At the DFT-r2SCAN level, Ti6In2O (Fm-3m) shows a net moment of 0.00 μB per atom.
According to GW (G₀W₀@r²SCAN), CaGa2P2 (P6_3/mmc) (start: r²SCAN) has a calculated band gap of 1.01 eV.
At the r²SCAN+rVV10 level, OsPdSb6 (C2/m) shows an energy of formation of -0.20 eV per atom.
At the DFT-r2SCAN level, KMg4(PO4)3 (P-1) shows a bulk modulus of 95 GPa.
According to DFT-r2SCAN, Fe4Ir (I4/m) has a density of 11.10 g/cm³, an energy above competing phases of 5 meV/atom, a cohesive energy of 5.28 eV/atom and a states at Fermi level of 0.43 per eV per atom.
According to DFT-r2SCAN, La36W5SbO72 (P-1) has an energy of formation of -3.46 eV per atom.
At the DFT-r2SCAN level, Ba2Zn6Ge3 (P-62m) shows a volume of 21.5 Å³ per atom.
According to DFT-r2SCAN, α-Sr3(PO4)2 has a shear modulus of 49 GPa and a Young's modulus of 127 GPa.
According to rev-vdW-DF2, AgSbTe (C2/m) has a surface energy of the lowest termination of the easiest face of 0.18 J/m² and a work function of the lowest termination of the easiest face of 4.61 eV.
According to DFT-r2SCAN, Ga8SnSi7O28 (P1) has an electronic permittivity by r2SCAN of 3.11.
At the DFT-r2SCAN level, a (010)-oriented surface of Sm3InS6 (Pnnm) shows a surface energy of 0.87 J/m².
At the DFT-HSE06 level, BaBS3 (P1) shows a calculated band gap of 2.63 eV.
At the HSE06+D3 level, MoSe7F48 (R-3) shows a density of 3.15 g/cm³ and an energy above competing phases of 1 meV/atom.
According to DFT-r2SCAN, a (100)-oriented surface of Y3Ge6N11 (P4bm) (remark: a learned potential puts a cut that couldn't be used 0.36 J/m² lower; the crystal distorts in a learned potential) has a semilocal electron affinity of 2.02 eV and a semilocal ionisation energy of 5.30 eV.
At the DFT-r2SCAN level, DyBi2O4Br (P4/mmm) shows a density of 8.65 g/cm³ and an energy above competing phases of -76 meV/atom.
According to DFT-r2SCAN, PbNi2F9 (P321) has a bulk modulus of 33 GPa.
At the r²SCAN+rVV10 level, CaAl2S4 (P-3m1) shows a shear modulus of 23 GPa and a Young's modulus of 57 GPa.
According to DFT-r2SCAN, Ba3In3Al2 (Cmcm) has a bulk modulus of 32 GPa.
At the DFT-r2SCAN level, a (01-18)-oriented surface of Sm4Mg3Al (R-3m) shows a work function of 3.51 eV.
At the the study of adsorption in HSE06 (starting from r²SCAN's structures) level, a (211)-oriented surface of Ti2NbGe2 (P4/mbm) shows an adsorption energy of O by HSE06 of -2.844 eV.
According to r²SCAN+rVV10, CdSnSbAs (I2_12_12_1) has a shear modulus of 22 GPa and a Young's modulus of 57 GPa.
According to DFT-HSE06, AgGeSiP3 (Cm) has a calculated band gap of 0.31 eV.
According to DFT-r2SCAN, TlLaP2Se6 (P2_1/c) has a bulk modulus of 25 GPa.
According to DFT-r2SCAN, Y12Co5Hg (Immm) has a density of 5.85 g/cm³, an energy above competing phases of 2 meV/atom, a cohesive energy of 4.23 eV/atom and a states at Fermi level of 0.73 per eV per atom.